DFT results

Formula; System; Theory; Remark; Result
substitutional P at the Nb site 3.3 Å below the Si-terminated NbSi₂(10-12) surface; P moves off-site on relaxation; rev-vdW-DF2; "this method missed its lab check on pure metals; metastable, as a structure with a displaced host atom lies lower; reference state: metastable, as a structure with a displaced host atom lies lower"; segregation energy (from the like site 4.1 Å deep, negative if this site is favored) -0.48 eV
In-Ga-Zn oxide (amorphous, 1:3:6 metal atomic ratio); "Ga atom (bonded to 4 O; 3.76 Å from the defect) at an O vacancy (charge +2; the missing O was bonded to 1 Ga and 3 Zn; nearest metals Zn at 2.1 Å, Zn at 2.4 Å, Ga at 2.5 Å, Ga at 2.9 Å and Zn at 3.2 Å)"; HSE06 on r2SCAN geometries; "such values missed their lab check; a learned potential made the glass; the structure isn't a minimum in HSE06; includes a lasting rearrangement of the glass; the sign means little, as η is near 1"; quadrupole coupling C_Q of ⁷¹Ga 20.6 MHz
loss of one H atom from adsorbed AlH(CH₃)₂Cl to the Al/Ir-terminated IrAl(110) surface, leaving Al(CH₃)₂Cl* and H*; -; harmonic transition-state theory on rev-vdW-DF2; "this method missed its lab check on barriers; a bond is so stretched that an adsorbate may be little more than its pieces"; "log10 of the forward rate constant in s⁻¹ (200 °C) 12.4; log10 of the forward rate constant in s⁻¹ (300 °C) 12.6; log10 of the forward rate constant in s⁻¹ (400 °C) 12.7"
asymmetric 33.6° grain boundary (-2 -13 5)/(-3 -3 2) (Σ33) in fcc Al; -; r2SCAN + Landauer transport; this method missed its lab check; "specific resistance 0.405 fΩ m²; mean electron reflection probability (incident from the (-2 -13 5) grain) 37.3 %; mean electron reflection probability (incident from the (-3 -3 2) grain) 35.2 %; Landauer conductance per area 0.8950 ×10¹⁵ S/m²"